At the TASK on r2SCAN geometries level, InGaZnO4 (R3m) with Te on 11.1% of the In sites (1.4×10²¹ cm⁻³) (crystal with Ga and Zn in separate layers, periodic array of neutral dopants, at the undoped r2SCAN lattice, site symmetry m, no spin-orbit coupling) (remark: the same calculation in HSE06 missed its lab check; another form is close in energy, and other methods may prefer it) shows a calculated ΔE_g (undoped host, same electron density, jellium background) of -0.034 eV, an increase in the optical gap ΔE_g,opt (undoped host, equal electron density in jellium) of 1.243 eV, a m*_e,opt of the undoped host at matched carrier density with jellium compensation of 0.473 m_e and an unscreened ω_p of the jellium-compensated pristine host at equal electron concentration of 1.99 eV.

At the LAK on r2SCAN geometries level, Zn₂SnO₄ (P₄₁₂₂) doped with 1.5×10^21 cm^-3 Zr on Zn sites (6.25% substitution) (charge-neutral periodic doping, site bonded to 6 oxygen atoms, cell fixed to the undoped r2SCAN lattice, dopant site symmetry 2, no spin-orbit interaction) (remark: the same calculation in HSE06 missed its lab check; another form is close in energy, and other methods may prefer it) shows a calculated ΔE_g (undoped host, same electron density, jellium background) of -0.019 eV, an increase in the optical gap ΔE_g,opt (undoped host, equal electron density in jellium) of 1.898 eV, a m*_e,opt of the undoped host at matched carrier density with jellium compensation of 0.570 m_e and an unscreened ω_p of the jellium-compensated pristine host at equal electron concentration of 2.73 eV.

According to LAK on r2SCAN geometries, F-43m SiGe with [Zn_Si] = 1.5×10²¹ cm⁻³ (6.25% of Si sites) (chemically ordered alloy, periodic neutral impurities, r2SCAN lattice of the undoped host, spin-orbit coupling neglected) (remark: the same calculation in HSE06 missed its lab check) has a calculated change in E_g on adding as many holes to the undoped host in jellium of 0.059 eV, a hole effective mass from the plasma frequency (undoped host in jellium, same p) of 0.410 m_e and an unscreened plasma frequency ħω_p (undoped host, same hole density, compensating jellium) of 3.14 eV.

According to LAK on r2SCAN geometries, the F-43m CdTe host with nitrogen incorporated at 6.25% of the tellurium lattice positions (9.0×10²⁰ cm⁻³) (periodically arranged neutral impurities, cell dimensions from r2SCAN+rVV10 for the undoped crystal, no spin-orbit interaction) (remark: the same calculation in HSE06 missed its lab check) has a calculated change in E_g on adding as many holes to the undoped host in jellium of 0.014 eV, an increase in the absorption threshold energy on adding the same number of holes to the undoped host in jellium of 0.385 eV, a hole effective mass from the plasma frequency (undoped host in jellium, same p) of 0.649 m_e and an unscreened plasma frequency ħω_p (undoped host, same hole density, compensating jellium) of 1.39 eV.

At the TASK on r2SCAN geometries level, B-doped Si₃Ge (P-4m2, 1.04% of Si sites substituted, 3.8×10²⁰ cm⁻³) (ordered alloy, neutral dopants repeated periodically, site with 4 Si neighbors, r2SCAN lattice constants of the undoped host, site symmetry -42m, SOC neglected) (remark: the same calculation in HSE06 missed its lab check; another form is close in energy, and other methods may prefer it) shows a calculated change in E_g on adding as many holes to the undoped host in jellium of 0.008 eV, a hole effective mass from the plasma frequency (undoped host in jellium, same p) of 0.295 m_e and an unscreened plasma frequency ħω_p (undoped host, same hole density, compensating jellium) of 1.33 eV.

At the r2SCAN level, F-43m GaP with [Se_P] = 1.5×10²¹ cm⁻³ (6.25% of P sites) (without spin-orbit coupling, periodic arrangement of neutral dopant atoms, undoped bulk r2SCAN cell dimensions) (remark: the same calculation in HSE06 missed its lab check) shows a calculated ΔE_g (undoped host, same electron density, jellium background) of -0.019 eV.

According to LAK on r2SCAN+rVV10 geometries, HfS₂(P-3m1):Br_S 5.56%, 1.7×10²¹ cm⁻³ (layered bulk, neutral dopants in a periodic supercell, undoped r2SCAN+rVV10 lattice parameters, without SOC) (remark: the same calculation in HSE06 missed its lab check) has a calculated ΔE_g (undoped host, same electron density, jellium background) of 0.033 eV, a m*_e,opt of the undoped host at matched carrier density with jellium compensation of 0.751 m_e and an unscreened ω_p of the jellium-compensated pristine host at equal electron concentration of 1.74 eV.

According to HSE06 on r2SCAN geometries, F-43m BP with [Si_P] = 2.7×10²¹ cm⁻³ (6.25% of P sites) (without spin-orbit coupling, periodic arrangement of neutral dopant atoms, undoped bulk r2SCAN cell dimensions) (remark: this method missed its lab check) has a calculated change in E_g on adding as many holes to the undoped host in jellium of -0.044 eV, a hole effective mass from the plasma frequency (undoped host in jellium, same p) of 0.434 m_e and an unscreened plasma frequency ħω_p (undoped host, same hole density, compensating jellium) of 2.92 eV.

At the LAK on r2SCAN geometries level, the F-43m GaAs host with tin incorporated at 3.12% of the arsenic lattice positions (6.9×10²⁰ cm⁻³) (without spin-orbit coupling, periodic arrangement of neutral dopant atoms, undoped bulk r2SCAN cell dimensions) (remark: the same calculation in HSE06 missed its lab check) shows a calculated change in E_g on adding as many holes to the undoped host in jellium of 0.000 eV, an increase in the absorption threshold energy on adding the same number of holes to the undoped host in jellium of 0.414 eV, a hole effective mass from the plasma frequency (undoped host in jellium, same p) of 0.427 m_e and an unscreened plasma frequency ħω_p (undoped host, same hole density, compensating jellium) of 1.49 eV.

At the r2SCAN level, 1.56 at.% Cd-substituted Ge (Fd-3m, impurity density 6.8×10²⁰ cm⁻³) (periodic arrangement of neutral dopant atoms, undoped bulk r2SCAN cell dimensions, without spin-orbit coupling, E_CBM evaluated at L) (remark: the same calculation in HSE06 missed its lab check; the band edge that is followed isn't the host's outermost in this method) shows a calculated change in E_g on adding as many holes to the undoped host in jellium of 0.015 eV.

At the LAK on r2SCAN geometries level, the F-43m GaSb host with cadmium incorporated at 1.56% of the gallium lattice positions (2.7×10²⁰ cm⁻³) (periodically arranged neutral impurities, cell dimensions from r2SCAN+rVV10 for the undoped crystal, no spin-orbit interaction) (remark: the same calculation in HSE06 missed its lab check) shows a calculated change in E_g on adding as many holes to the undoped host in jellium of -0.003 eV, an increase in the absorption threshold energy on adding the same number of holes to the undoped host in jellium of 0.317 eV, a hole effective mass from the plasma frequency (undoped host in jellium, same p) of 0.311 m_e and an unscreened plasma frequency ħω_p (undoped host, same hole density, compensating jellium) of 1.10 eV.

According to r2SCAN, wurtzite CdSe (P6₃mc) in which 1.39% of the Se sites hold I, a dopant density of 2.4×10²⁰ cm⁻³ (periodically arranged neutral impurities, cell dimensions from r2SCAN+rVV10 for the undoped crystal, no spin-orbit interaction) (remark: the same calculation in HSE06 missed its lab check) has a calculated ΔE_g (undoped host, same electron density, jellium background) of -0.007 eV, an increase in the optical gap ΔE_g,opt (undoped host, equal electron density in jellium) of 0.900 eV, a m*_e,opt of the undoped host at matched carrier density with jellium compensation of 0.260 m_e and an unscreened ω_p of the jellium-compensated pristine host at equal electron concentration of 1.14 eV.

At the TASK on r2SCAN geometries level, ZnO (space group P6_3mc) doped with 5.9×10²⁰ cm⁻³ of P replacing 1.39% of the Zn atoms (neutral dopants in a periodic supercell, lattice constants fixed at the undoped r2SCAN values, 3m site symmetry, without SOC) (remark: the same calculation in HSE06 missed its lab check) shows a calculated ΔE_g (undoped host, same electron density, jellium background) of -0.094 eV, an increase in the optical gap ΔE_g,opt (undoped host, equal electron density in jellium) of 1.509 eV, a m*_e,opt of the undoped host at matched carrier density with jellium compensation of 0.503 m_e and an unscreened ω_p of the jellium-compensated pristine host at equal electron concentration of 2.20 eV.

At the r2SCAN level, the F-43m AlSb host with zinc incorporated at 3.12% of the aluminum lattice positions (5.4×10²⁰ cm⁻³) (periodically arranged neutral impurities, cell dimensions from r2SCAN+rVV10 for the undoped crystal, no spin-orbit interaction) (remark: the same calculation in HSE06 missed its lab check) shows a calculated change in E_g on adding as many holes to the undoped host in jellium of 0.017 eV, a hole effective mass from the plasma frequency (undoped host in jellium, same p) of 0.419 m_e and an unscreened plasma frequency ħω_p (undoped host, same hole density, compensating jellium) of 1.33 eV.

According to r2SCAN, AlN (P63mc) with O on 1.39% of the N sites (6.7×10²⁰ cm⁻³) (periodic array of neutral dopants, at the undoped r2SCAN lattice, no spin-orbit coupling) (remark: the same calculation in HSE06 missed its lab check) has a calculated ΔE_g (undoped host, same electron density, jellium background) of -0.011 eV.

According to HSE06 on r2SCAN geometries, wurtzite CdS (P6₃mc) in which 2.78% of the S sites hold I, a dopant density of 5.5×10²⁰ cm⁻³ (periodically arranged neutral impurities, cell dimensions from r2SCAN+rVV10 for the undoped crystal, no spin-orbit interaction) (remark: this method missed its lab check) has a calculated ΔE_g (undoped host, same electron density, jellium background) of -0.070 eV, an increase in the optical gap ΔE_g,opt (undoped host, equal electron density in jellium) of 1.053 eV, a m*_e,opt of the undoped host at matched carrier density with jellium compensation of 0.354 m_e and an unscreened ω_p of the jellium-compensated pristine host at equal electron concentration of 1.47 eV.

At the r2SCAN level, 3C-SiC (F-43m) with Be on 1.56% of the Si sites (7.6×10²⁰ cm⁻³) (periodic array of neutral dopants, at the undoped r2SCAN lattice, site symmetry 3m, no spin-orbit coupling) (remark: the same calculation in HSE06 missed its lab check; another form is close in energy, and other methods may prefer it) shows a calculated change in E_g on adding as many holes to the undoped host in jellium of 0.019 eV, a hole effective mass from the plasma frequency (undoped host in jellium, same p) of 0.690 m_e and an unscreened plasma frequency ħω_p (undoped host, same hole density, compensating jellium) of 1.23 eV.

At the HSE06 on r2SCAN geometries level, α-Ga₂O₃ (R-3c) with a 3.12% Ge fraction on the Ga sublattice (1.3×10²¹ cm⁻³) (without spin-orbit coupling, periodic arrangement of neutral dopant atoms, undoped bulk r2SCAN cell dimensions) (remark: this method missed its lab check) shows a calculated ΔE_g (undoped host, same electron density, jellium background) of -0.138 eV, a m*_e,opt of the undoped host at matched carrier density with jellium compensation of 0.411 m_e and an unscreened ω_p of the jellium-compensated pristine host at equal electron concentration of 2.08 eV.

At the HSE06 on r2SCAN geometries level, MgZnO2 (Pmc21) with Zr on 6.25% of the Mg sites (1.3×10²¹ cm⁻³) (ordered alloy, periodic array of neutral dopants, at the undoped r2SCAN lattice, no spin-orbit coupling) (remark: this method missed its lab check) shows a calculated ΔE_g (undoped host, same electron density, jellium background) of -0.300 eV, an increase in the optical gap ΔE_g,opt (undoped host, equal electron density in jellium) of 1.419 eV, a m*_e,opt of the undoped host at matched carrier density with jellium compensation of 0.548 m_e and an unscreened ω_p of the jellium-compensated pristine host at equal electron concentration of 2.58 eV.

At the LAK on r2SCAN geometries level, the F-43m AlP host with selenium incorporated at 3.12% of the phosphorus lattice positions (7.6×10²⁰ cm⁻³) (without spin-orbit coupling, periodic arrangement of neutral dopant atoms, undoped bulk r2SCAN cell dimensions) (remark: the same calculation in HSE06 missed its lab check) shows a calculated ΔE_g (undoped host, same electron density, jellium background) of -0.004 eV, a m*_e,opt of the undoped host at matched carrier density with jellium compensation of 0.450 m_e and an unscreened ω_p of the jellium-compensated pristine host at equal electron concentration of 1.53 eV.

According to r2SCAN on r2SCAN+rVV10 geometries, S-site-doped 2H-WS₂ (P63/mmc) with an atomic ratio Sb/(S + Sb) of 1% (3.7×10²⁰ cm⁻³) (layered bulk, neutral dopants in a periodic supercell, undoped r2SCAN+rVV10 lattice parameters, without SOC) (remark: the same calculation in HSE06 missed its lab check) has a calculated change in E_g on adding as many holes to the undoped host in jellium of 0.005 eV, a hole effective mass from the plasma frequency (undoped host in jellium, same p) of 0.713 m_e and an unscreened plasma frequency ħω_p (undoped host, same hole density, compensating jellium) of 0.843 eV.

At the LAK on r2SCAN+rVV10 geometries level, 2H-MoS₂ (space group P63/mmc) doped with 2.3×10²¹ cm⁻³ titanium occupying 12.5% of the molybdenum sites (layered bulk, neutral dopants in a periodic supercell, undoped r2SCAN+rVV10 lattice parameters, without SOC) (remark: the same calculation in HSE06 missed its lab check) shows a calculated change in E_g on adding as many holes to the undoped host in jellium of 0.013 eV, a hole effective mass from the plasma frequency (undoped host in jellium, same p) of 1.11 m_e and an unscreened plasma frequency ħω_p (undoped host, same hole density, compensating jellium) of 2.39 eV.

According to TASK on r2SCAN geometries, GaP (F-43m) with Sn on 3.12% of the Ga sites (7.7×10²⁰ cm⁻³) (periodic array of neutral dopants, at the undoped r2SCAN lattice, no spin-orbit coupling) (remark: the same calculation in HSE06 missed its lab check) has a calculated ΔE_g (undoped host, same electron density, jellium background) of -0.023 eV.

According to r2SCAN, the F-43m GaSb host with selenium incorporated at 3.12% of the antimony lattice positions (5.5×10²⁰ cm⁻³) (periodically arranged neutral impurities, cell dimensions from r2SCAN+rVV10 for the undoped crystal, no spin-orbit interaction) (remark: the same calculation in HSE06 missed its lab check) has a calculated ΔE_g (undoped host, same electron density, jellium background) of 0.000 eV.